When the inclusion of four cubically stacked layers on (0001) in InP (P63mc, no. 186) (both interfaces combined) is calculated with HSE06 on r2SCAN geometries (remark: not checked against measurements), the fault energy per unit area is -36.5 mJ/m².

We ran r²SCAN on the coherent twin boundary on (111) in GaP (F-43m, no. 216) (rotation twin, with 2×10²⁰ mobile holes per cubic centimetre) (remark: not checked against measurements) and found that its fault energy per unit area is 20.8 mJ/m².

We ran r²SCAN on the intrinsic stacking fault (ISF) on (111) in random fcc Cu0.25Au0.75 (no solute enrichment or depletion) (remark: this method missed its lab check) and found that its stacking fault energy is 39.2 mJ/m².

When the ISF in GaAs0.5Sb0.5 (zinc blende, random alloy, (111) fault plane) (no solute enrichment or depletion) is calculated with r²SCAN (remark: this method missed its lab check), the stacking fault energy is 47.1 mJ/m².

When the inclusion of four cubically stacked layers on (0001) in Ru (P63/mmc, no. 194) (both interfaces combined) is calculated with PBEsol on r2SCAN geometries (remark: not checked against measurements), the fault energy per unit area is 1318 mJ/m².

When the antiphase boundary on (001) in Al3Sc (Pm-3m, no. 221) (displacement vector 1/2[110]) is calculated with RPBE on r2SCAN geometries (remark: the same calculation in r2SCAN missed its lab check), the fault energy per unit area is 283 mJ/m².

We ran PBEsol on r2SCAN geometries on the inversion domain boundary of the type IDB* on (10-10) in ZnO (P63mc, no. 186) (n = 10×10²⁰ cm⁻³) (remark: not checked against measurements) and found that its fault energy per unit area is 168 mJ/m².

We ran r²SCAN on the intrinsic stacking fault on (111) in ZnSe (F-43m, no. 216) (compressed by 3% perpendicular to the plane, with the work term for that constant stress included) (remark: not checked against measurements) and found that its fault energy per unit area is 29.3 mJ/m².